First-principles data

At the harmonic transition-state theory on optB88-vdW//rev-vdW-DF2 level, the reaction CpH* → (Cp)* + H* on Ru(0001) (remark: the same calculation in rev-vdW-DF2 missed its lab check on barriers) shows a log10 kf(200 °C) in s⁻¹ of 10.8, a log10 kf(300 °C) in s⁻¹ of 11.2, a log10 kf(400 °C) in s⁻¹ of 11.6, a base-10 logarithm of the per-site reverse rate constant in s⁻¹ at 300 °C and unit coverages of 4.2 and a log10 of the probability of reaction per surface impingement from the gas at 300 °C of 0.0.
At the ωB97M-V/SMD//B3LYP-D4 with no outer waters level, the uptake of one C4H6O6 molecule by [B(OH)3](aq) to produce [B(C4H4O6)(OH)](aq) with loss of 2 H2O (ligand, in any protonation state: L-tartrate) (remark: not checked against measurements, and ωB97M-V/SMD's mean absolute error on binding constants is 8.1 log units) shows a decadic logarithm of Keq at 25 °C of -2.8 and a ΔG°_rxn(25 °C) of 15.7 kJ mol⁻¹.